* orthorhombic cadmium zinc oxide (Cd2ZnO3) [No. 44], chromium replacing zinc (Cr(Zn)), in the growth that favours it most: r2SCAN with HSE06 band edges (remark: further charges may be stable; Its formation energy is below zero at every Fermi level, so either the crystal takes up this defect in bulk, or a competing phase that would limit it isn't listed) charge-state +4 formation energy (EF at the VB maximum) -2.82 eV, charge-state +3 formation energy (EF at the VB maximum) -2.96 eV, charge-state +2 formation energy (EF at the VB maximum) -2.66 eV
* monoclinic gallium(III) oxide, oxygen interstitial (O(i)): HSE (remark: shallow levels aren't counted) upper limit of the stable charge-state range 1 e, lowest stable net charge -2 e
* monoclinic magnesium zinc indium chloride (MgZnInCl5) [No. 15]: r2SCAN+rVV10 formation energy from the elements -1.60 eV/atom
* hexagonal La3CoWO6S3 [No. 176], fluorine replacing oxygen (F(O)): r2SCAN with HSE06 band edges (remark: further charges may be stable) no. of unpaired e⁻ (charge +1) 0.00, no. of unpaired e⁻ (charge 0) 1
* tetragonal titanium platinum bismuth antimonide (Ti3Pt4Bi2Sb2) [No. 121], (101) facet, top layer half a plane of Bi, then Pt, from the bulk band edges: HSE VBM depth below vacuum 4.62 eV
* hexagonal intermetallic NiPtZn3Sn2 [No. 194], Mn as a dilute alloying solute: r²SCAN (remark: it replaces Zn) solution energy E_sol at solute saturation 0.07 eV, solute misfit volume 1.3 Å³ per solute atom, magnetic moment of the solute atom 3.8 μ_B
* GeNbTe [P4/nmm]: r2SCAN+rVV10 theoretical SOC-corrected band gap 0.00 eV
* rutile germania [No. 136], fluorine–nitrogen defect pair (F(O)–N(O)): HSE (remark: F_O–N_O(+4) may not be converged) complex binding energy (positive if bound) for F(O)^{•} + N(O)^{•••} → (F(O)-N(O))^{••••} -0.48 eV
* rhombohedral In2(CN2)3 [No. 167], nitrogen interstitial (N(i)): HSE (remark: further charges may be stable) (3+/2+) level relative to the valence band maximum 0.42 eV, (3+/2+) level's depth below the conduction band minimum 2.95 eV, (2+/+) level relative to the valence band maximum 0.98 eV, (2+/+) level's depth below the conduction band minimum 2.38 eV, (+/0) level relative to the valence band maximum 1.01 eV, (+/0) level's depth below the conduction band minimum 2.36 eV
* Sc2C [P-3m1], neutral C vacancy, C-rich: r²SCAN E_form 1.71 eV
* monoclinic GaAlO3 [No. 12]: r²SCAN minimum gallium–oxygen bond distance d_min 1.83 angstrom, minimum aluminum–oxygen bond distance d_min 1.85 angstrom
* NaLaGa4S8 [Fddd], Zr on La's site, site 8a at 0.12 0.12 0.12, in the growth that favours it most: r2SCAN with HSE06 band edges ΔHf (EF = E_VBM + Eg/2) 1.02 eV
* Cu2(PO4)F [C2/c], (001) surface, ending in half a plane of Cu over OF, 2 O, Cu, O, P, P, O, Cu, 2 O, OF, 2 Cu and OF, from the bulk band edges: HSE electron affinity χ 4.46 eV
* Zn0.375Cu0.625WO4 [P2/c], random alloy: r²SCAN (remark: The cell didn't keep the structure that is given, since it was strained by 5%, so its values are those of a distorted form) average length of the zinc–oxygen bonds in this structure 2.13 angstrom, average length of the copper–oxygen bonds in this structure 2.10 angstrom
* monoclinic Be2Sn2AsP3 [No. 5], (11-1) facet, top layer P, then Be and, on the other side, top layer P, then BeSn: r²SCAN averaged surface energy E_surf 0.96 J m-2, unoccupied surface-state depth (Ec − Ess) 0.49 eV, average isotropic surface stress (positive = tensile) 0.5 N/m
* La6SbP2Te3 [C2/m], (100) surface, ending in Te over LaP: r2SCAN+rVV10 WF 2.97 eV
* Cu3NbSe2S2 [Cmm2], S vacancy, in the growth that favours it most: r2SCAN with HSE06 band edges ΔHf (EF = E_VBM + Eg/2) 3.26 eV
* 2H-molybdenum sulfide selenide, small electron polaron: r2SCAN+rVV10 (remark: no self-trapped carrier was found) polaron self-trapping energy 0.00 eV
* Ca2BiVO6 [Cmc21], Bi on Ca's site: r2SCAN with HSE06 band edges zero-phonon energy for hole capture at a centre of charge 0 3.05 eV, relaxation energy E_rel (hole capture, initial charge 0) 0.93 eV, mean phonon energy ħω for hole capture at q = 0 78 meV, Huang–Rhys factor (lower bound) for hole capture in the 0 charge state 12.0, crossing-point barrier for nonradiative multiphonon hole capture by the center in charge state 0 1.22 eV, vertical emission energy for radiative hole capture by the 0 state 2.13 eV
* triclinic vanadium oxide (V7O13) [No. 2]: r²SCAN minimum vanadium–oxygen bond distance d_min 1.73 angstrom
* gamma-yttrium pyrosilicate, carbon replacing oxygen (C(O)), site 2a at 0 0 0: r2SCAN with HSE06 band edges (remark: further charges may be stable) no. of unpaired e⁻ (charge +4) 0.00, no. of unpaired e⁻ (charge 0) 2, no. of unpaired e⁻ (charge -1) 1, no. of unpaired e⁻ (charge -2) 0.00
* Li2PdO2 [Immm], Zn on Li's site, in the growth that favours it most: r2SCAN with HSE06 band edges (remark: further charges may be stable) charge-state +1 formation energy (EF at the VB maximum) -0.25 eV, charge-state 0 formation energy (EF at the VB maximum) 1.94 eV
* Ga7BN8 [Cm], Cr on Ga's site, site 4b at 0.34 0.24 0.17: HSE ZPL energy for electron capture by the +1 charge state 1.88 eV, Franck–Condon shift for electron capture at charge +1 0.87 eV, ⟨ħω⟩ (e⁻ capture, initial q = +1) 79 meV, lower bound to the Huang-Rhys S factor for electron capture at a centre in charge state +1 11.0, classical barrier for nonradiative electron capture in the +1 charge state 0.29 eV, emission maximum assuming radiative electron capture by a center of charge +1 1.01 eV
* rhombohedral Ba2MgC6O6N6 [No. 148], nitrogen-on-oxygen antisite defect (N(O)): HSE (2+/+) level relative to the valence band maximum 0.76 eV, (2+/+) level's depth below the conduction band minimum 4.94 eV, (+/0) level relative to the valence band maximum 1.71 eV, (+/0) level's depth below the conduction band minimum 3.99 eV, (0/−) level relative to the valence band maximum 2.80 eV, (0/−) level's depth below the conduction band minimum 2.90 eV
* orthorhombic strontium calcium tin nitride (Sr4Ca3Sn3N2) [No. 65], (010) facet, top layer Sr, then Sn: r²SCAN WF 2.12 eV
* rhombohedral K3(CO3)F [No. 167], chlorine replacing oxygen (Cl(O)): r2SCAN with HSE06 band edges (+/0) level relative to the valence band maximum 2.69 eV, (+/0) level's depth below the conduction band minimum 3.18 eV, (0/−) level relative to the valence band maximum 3.66 eV, (0/−) level's depth below the conduction band minimum 2.22 eV
* TiIr [Pm-3m], (111) surface, ending in half a plane of Ir over Ti: r²SCAN surface energy σ 1.81 J m-2
* δ-yttrium(III) sulfide, S_Y–Y_S double antisite, charge: 0: r²SCAN (remark: ends as another defect, in which an exchanged atom lies far from the site that it was given) formation energy of a close antisite pair 7.88 eV
* tetragonal nickel rhodium phosphide (NiRhP) [No. 129], Mn as a dilute alloying solute: r²SCAN (remark: it replaces Rh) solution energy E_sol at solute saturation 0.56 eV, solute misfit volume 0.5 Å³ per solute atom, magnetic moment of the solute atom 3.0 μ_B
* Zn2VPO7 [No. 12], disordered solid solution: r²SCAN mean atomic volume 11.8 A^3/atom
* tetragonal indium aluminum antimonide (InAlSb2) [No. 115], indium vacancy defect (Vac(In)), in the growth that favours it most: r2SCAN+rVV10 with HSE06 band edges ΔHf (EF = E_VBM + Eg/2) 1.87 eV
* rhombohedral rubidium lutetium oxide (RbLuO2) [No. 166], oxygen vacancy defect (Vac(O)): HSE (remark: further charges may be stable) (2+/+) level relative to the valence band maximum 2.48 eV, (2+/+) level's depth below the conduction band minimum 2.54 eV, (+/0) level relative to the valence band maximum 3.85 eV, (+/0) level's depth below the conduction band minimum 1.17 eV